## KAcCr<sub>2</sub>O<sub>8</sub> [P-3m1]
r2SCAN results
number of electrons in occupied 5f states per Ac atom: 0.4
centroid of the occupied Ac 5f PDOS (E<sub>VBM</sub> = 0): -1.78 eV
number of electrons in occupied 2p states per O atom: 4.7
centroid of the occupied O 2p PDOS (E<sub>VBM</sub> = 0): -1.72 eV

## C<sub>6</sub>H<sub>12</sub>N<sub>4</sub>O<sub>6</sub> [P2<sub>1</sub>/c]
r2SCAN+rVV10 results
number of electrons in occupied 2p states per C atom: 2.1
centroid of the occupied C 2p PDOS (E<sub>VBM</sub> = 0): -5.29 eV
number of electrons in occupied 1s states per H atom: 0.5
centroid of the occupied H 1s PDOS (E<sub>VBM</sub> = 0): -6.92 eV
number of electrons in occupied 2p states per O atom: 4.7
centroid of the occupied O 2p PDOS (E<sub>VBM</sub> = 0): -3.23 eV

## Ba<sub>2</sub>Pd<sub>6</sub>SnAs [R-3m]
r2SCAN results
number of electrons in occupied 5p states per Ba atom: 6.0
centre of gravity of the occupied Ba 5p states with respect to the Fermi energy: -13.95 eV
number of electrons in occupied 4d states per Pd atom: 9.4
centre of gravity of the occupied Pd 4d states with respect to the Fermi energy: -2.89 eV
number of electrons in occupied 5s states per Sn atom: 1.4
centre of gravity of the occupied Sn 5s states with respect to the Fermi energy: -8.36 eV

## K<sub>2</sub>AgCdBr<sub>6</sub> [P2<sub>1</sub>/c]
r2SCAN+rVV10 results
number of electrons in occupied 3p states per K atom: 6.0
centroid of the occupied K 3p PDOS (E<sub>VBM</sub> = 0): -12.20 eV
number of electrons in occupied 4d states per Ag atom: 9.6
centroid of the occupied Ag 4d PDOS (E<sub>VBM</sub> = 0): -3.24 eV
number of electrons in occupied 4d states per Cd atom: 10
centroid of the occupied Cd 4d PDOS (E<sub>VBM</sub> = 0): -7.62 eV

## Ti<sub>6</sub>Au<sub>2</sub>ON [Fm-3m]
r2SCAN results
number of electrons in occupied 3d states per Ti atom: 2.8
centre of gravity of the occupied Ti 3d states with respect to the Fermi energy: -2.06 eV
number of electrons in occupied 5d states per Au atom: 9.5
centre of gravity of the occupied Au 5d states with respect to the Fermi energy: -5.29 eV
number of electrons in occupied 2p states per O atom: 4.9
centre of gravity of the occupied O 2p states with respect to the Fermi energy: -7.95 eV

## LaRhPtAl5 [Imm2]
r2SCAN results
number of electrons in occupied 5d states per Pt atom: 9.0
centre of gravity of the occupied Pt 5d states with respect to the Fermi energy: -4.50 eV
number of electrons in occupied 3p states per Al atom: 2.1
centre of gravity of the occupied Al 3p states with respect to the Fermi energy: -3.50 eV

## Ca<sub>8</sub>N<sub>4</sub>Se [F-43m]
r2SCAN results
number of electrons in occupied 2p states per N atom: 4.9
centroid of the occupied N 2p PDOS (E<sub>VBM</sub> = 0): -1.92 eV
number of electrons in occupied 4p states per Se atom: 5.4
centroid of the occupied Se 4p PDOS (E<sub>VBM</sub> = 0): -3.62 eV

## Na<sub>3</sub>Ta<sub>2</sub>NbN<sub>6</sub> [C2/m]
r2SCAN results
number of electrons in occupied 5d states per Ta atom: 2.6
centroid of the occupied Ta 5d PDOS (E<sub>VBM</sub> = 0): -3.85 eV
number of electrons in occupied 4d states per Nb atom: 2.8
centroid of the occupied Nb 4d PDOS (E<sub>VBM</sub> = 0): -3.85 eV
number of electrons in occupied 2p states per N atom: 4.2
centroid of the occupied N 2p PDOS (E<sub>VBM</sub> = 0): -2.70 eV

## Sc<sub>4</sub>HfZr<sub>3</sub>N<sub>8</sub> [R-3m]
r2SCAN results
number of electrons in occupied 3d states per Sc atom: 1.5
centre of gravity of the occupied Sc 3d states with respect to the Fermi energy: -4.03 eV
number of electrons in occupied 5d states per Hf atom: 2.2
centre of gravity of the occupied Hf 5d states with respect to the Fermi energy: -4.72 eV
number of electrons in occupied 4d states per Zr atom: 2.3
centre of gravity of the occupied Zr 4d states with respect to the Fermi energy: -4.44 eV

## C<sub>14</sub>H<sub>12</sub>IN<sub>3</sub>O<sub>6</sub> [P-1]
r2SCAN+rVV10 results
number of electrons in occupied 2p states per C atom: 2.6
centroid of the occupied C 2p PDOS (E<sub>VBM</sub> = 0): -5.74 eV
number of electrons in occupied 1s states per H atom: 0.6
centroid of the occupied H 1s PDOS (E<sub>VBM</sub> = 0): -6.61 eV
number of electrons in occupied 2p states per O atom: 4.4
centroid of the occupied O 2p PDOS (E<sub>VBM</sub> = 0): -5.01 eV

## Nb4InAlC2 [P-6m2]
r2SCAN results
number of electrons in occupied 3p states per Al atom: 2.1
centre of gravity of the occupied Al 3p states with respect to the Fermi energy: -2.95 eV
number of electrons in occupied 2p states per C atom: 3.1
centre of gravity of the occupied C 2p states with respect to the Fermi energy: -4.73 eV

## Ba<sub>5</sub>PtAs<sub>2</sub>O [Cmc2<sub>1</sub>]
r2SCAN+rVV10 results
number of electrons in occupied 4p states per As atom: 4.8
centroid of the occupied As 4p PDOS (E<sub>VBM</sub> = 0): -0.87 eV
number of electrons in occupied 2p states per O atom: 5.2
centroid of the occupied O 2p PDOS (E<sub>VBM</sub> = 0): -2.81 eV

## SrNiPdSb<sub>2</sub> [P4/nmm]
r2SCAN results
number of electrons in occupied 3d states per Ni atom: 9.0
centre of gravity of the occupied Ni 3d states with respect to the Fermi energy: -1.64 eV
number of electrons in occupied 4d states per Pd atom: 9.4
centre of gravity of the occupied Pd 4d states with respect to the Fermi energy: -3.42 eV
number of electrons in occupied 5s states per Sb atom: 1.7
centre of gravity of the occupied Sb 5s states with respect to the Fermi energy: -9.78 eV

## Na3CeF7 [Cm, #8]
r2SCAN results
number of electrons in occupied 5d states per Ce atom: 1.2
centroid of the occupied Ce 5d PDOS (E<sub>VBM</sub> = 0): -2.02 eV
number of electrons in occupied 4f states per Ce atom: 0.8
centroid of the occupied Ce 4f PDOS (E<sub>VBM</sub> = 0): -0.97 eV
number of electrons in occupied 2p states per F atom: 5.6
centroid of the occupied F 2p PDOS (E<sub>VBM</sub> = 0): -1.03 eV

## C3H7CoNO7 [P212121]
r2SCAN+U+rVV10 results
number of electrons in occupied 2p states per N atom: 3.6
centroid of the occupied N 2p PDOS (E<sub>VBM</sub> = 0): -8.28 eV
number of electrons in occupied 1s states per H atom: 0.6
centroid of the occupied H 1s PDOS (E<sub>VBM</sub> = 0): -6.86 eV
number of electrons in occupied 3d states per Co atom: 7.2
centroid of the occupied Co 3d PDOS (E<sub>VBM</sub> = 0): -2.03 eV

## Ru<sub>2</sub>AlGe [P4/mmm]
r2SCAN results
number of electrons in occupied 4p states per Ge atom: 2.6
centre of gravity of the occupied Ge 4p states with respect to the Fermi energy: -4.63 eV